Computed values

## trigonal CaLa₂Se₃ (P3̄m1, #164)
r2SCAN results
intrinsic resistivity at 300 K: 48 micro-ohm cm

## tetragonal Mg₂ScZrAu₂Cu₂ (P4̄m2, #115), fixed Mg₂ScZrAu₂Ag₂ cell
PBEsol results
intrinsic resistivity at 300 K: 36 micro-ohm cm

## orthorhombic HfB (Cmcm, #63), fixed NbB cell
r2SCAN results
intrinsic resistivity at 300 K: 17 micro-ohm cm

## trigonal BaSrPd₂Zn₂ (P3̄m1, #164)
PBEsol results
intrinsic resistivity at 300 K: 16 micro-ohm cm

## CuAl3 (P2/c)
PBEsol results
intrinsic resistivity at 300 K: 5 micro-ohm cm

## orthorhombic PdNiSi₂ (Pmn2₁, #31)
r2SCAN results
intrinsic resistivity at 300 K: 14 micro-ohm cm

## orthorhombic Ta₅V (Cmmm, #65)
r2SCAN results
intrinsic resistivity at 300 K: 24 micro-ohm cm

## Zr2Ta2Au (I4/mmm)
PBEsol results
intrinsic resistivity at 300 K: 38 micro-ohm cm